Li7O3 (space group P4/nmm, tetragonal)
functional: r²SCAN
net magnetic moment: 0.00 μB/atom

Cu6Sn (space group P6_3/m, hexagonal)
functional: r²SCAN
net magnetic moment: 0.00 μB/atom

V2FeIr (space group P-3c1, trigonal)
functional: r²SCAN
net magnetic moment: 0.00 μB/atom

Ta4Nb2C5 (space group C2/m, monoclinic)
functional: r²SCAN
net magnetic moment: 0.00 μB/atom

Ag2TeO2 (space group P2_1, monoclinic)
functional: r2SCAN+rVV10
net magnetic moment: 0.00 μB/atom

Na2CuCoSe2 (space group Pmma, orthorhombic)
functional: r²SCAN
net magnetic moment: 0.00 μB/atom

Ta3Te (space group P2_1/m, monoclinic)
functional: r²SCAN
net magnetic moment: 0.00 μB/atom

LiMgP (space group P6_3mc, hexagonal)
functional: r²SCAN
net magnetic moment: 0.00 μB/atom

BiPtS3 (space group P4/nmm)
functional: r2SCAN+rVV10
net magnetic moment: 0.00 μB/atom

BaIn2AlSn (space group I4mm, tetragonal)
functional: r²SCAN
net magnetic moment: 0.00 μB/atom

TaWMn3Ge (space group P6_3mc, hexagonal)
functional: r²SCAN
remark: the magnetic order is undecided
net magnetic moment: 0.00 μB/atom

HfIrSi (space group Pnma, orthorhombic)
functional: revTPSS
net magnetic moment: 0.00 μB/atom